HSE06+BSE gives the beryllium zinc oxide BeZnO2 (space group No. 122) (+0.5% biaxial strain in the (100) plane) a n(589 nm) with excitonic effects of 1.962.

PBEsol+U+SOC predicts that CuAgCoBr4 (space group I-4) has a maximum local spin moment of 2.677 Bohr magnetons and a maximum absolute site-resolved orbital moment m_orb of 0.197 Bohr magnetons.

PET-MAD-S 1.6 (machine-learned potential) predicts that Pb2Cd2S3Te (space group No. 8) has an atomic volume of 26.1 Å^3/atom.

DFT (r2SCAN) predicts that CsAcTeSe (space group R3m) has a density of 5.495 g cm⁻³, a nearest-neighbor distance averaged over all atoms of 3.352 Å, a lattice parameter a of 4.737 Å, a unit cell dimension c of 26.43 Å and a mean Te-site bond distance (CN = 3) of 3.347 Å.

DFT-LDA predicts that the tantalum tungsten silicide TaWSi2 (space group No. 38) has an electronic density of states near the Fermi level (within about 0.2 eV) of 0.564 states/eV per atom and an avg. Fermi velocity vF of 3.555 10⁵ m/s.

hybrid DFT (HSE06) gives the cesium gold selenide CsAuSe3 (space group No. 15) a calculated band-gap energy of 1.93 eV.

AM05 predicts that LuOF (space group No. 166) has a calculated band-gap energy of 5.12 eV.

SevenNet-0 (machine-learned potential) gives the Nb-Mo compound Nb2Mo3 (space group No. 139) a formation energy per atom of -0.18 eV atom⁻¹.